c-Si, defect pair of interstitial nitrogen and substitutional arsenic (N_i–As_Si), charge +1, spin 1/2, about C1 symmetry, nucleus: Si with 4 Si at 2.37 to 2.46 Å, 3.3 Å from the atom with the most spin / PBEsol on HSE06 geometries (remark: this charge is never the stable one; the isotropic part lacks core polarization) / ²⁹Si isotropic hyperfine coupling constant: -84.5 MHz / axial spin-dipolar term b of the ²⁹Si A-tensor (A∥ = a_iso + 2b): -2.57 MHz